First-principles data

PBEsol on r2SCAN geometries run on Ta (P42/mnm), Zn migration by the interstitial mechanism (remark: the same calculation in r2SCAN missed its lab check) finished: highest saddle-point energy relative to the substitutional solute = 3.75 eV